Calculated properties

DFT-HSE06 predicts that the (010) surface of PtNiCu6 (C2/m) (7.3 Å film) (remark: doubtful: the k-mesh, or the interpolation on it, may be too coarse) has an electron work function of 4.68 eV.

vdW-DF3-opt1 predicts that Au substituting for Ti in 1T-TiSe2 (P-3m1) (1 in 9) has a DOS within ~0.4 eV of EF of 0.437 states/eV per atom.

DFT (LDA) predicts that B₂La₂N₃Ni₂Y (100) (I4/mmm, #139) (5.5-Å-thick slab) has an electron work function of 3.08 eV.

DFT-PBEsol predicts that the point defect Vac_{Pd} (q = 0) in CoO₃Pd (R3̄, #148) (40 atoms per supercell, pure elements as reference) has a formation energy E_f of -0.07 eV.

TASK predicts that Nb₂S₁₀Sn₃ (C2/m, #12) has a calculated band gap of 0.30 eV.

HSE06+D3 gives a freestanding sheet of Br₂CY₂ (R3̄m, #166) (2 ML) a calculated band gap of 1.63 eV.

r²SCAN+D3(BJ) gives Al₇InN₈ (Pm, #6) a calculated largest energy gap near the Fermi level of 3.187 eV and a calculated E_LUMO − E_HOMO of 3.187 eV.

DFT (LDA) gives the point defect Rh_{Cu} in stannite copper zinc germanium sulfide (1 out of 8) (remark: doubtful: the moment doesn't fit the electron count, so bands are partly filled on this k-mesh) a cell spin magnetic moment of 0.668 μB and a maximum atom-resolved spin moment of 0.364 μB.

DFT-PBEsol gives the point defect Re_{Mn} in Mn₃Pt (Pm3̄m, #221) (1 out of 24) (remark: doubtful) a length of lattice vector a of 3.661 Å, an avg. dopant–NN distance (12 neighbors) of 2.599 Å and a relative change in volume per atom of 5.830 %.

optB88-vdW predicts that a neutral Nb vacancy (site 2 of 2) in TaNb2VN4 (P3m1) (32-atom cell) has a DOS within ~0.4 eV of EF of 0.271 states/eV per atom.

rVV10 predicts that a sheet of TlHCl2 (P21/m) (3 layers) has an energy of cleavage of 0.23 J/m².

DFT-HSE06 predicts that a (100)-oriented slab of Ir₃Mg₂Zn₆ (slab thickness of about 9 Å, indexed in the ordered cell, Mg atoms nearest the surface replaced with In) has an electron work function of 4.21 eV.